Calculations on HfCo<sub>2</sub>ZnGe<sub>2</sub> (P-3m1, no. 164) with MACE-MPA-0 (machine-learned potential) yield a B<sub>0</sub> of 140 GPa.
With PET-OMat-S (machine-learned potential), we obtain for CaLaZn<sub>4</sub> (Imm2, no. 44) a B<sub>0</sub> of 48 GPa.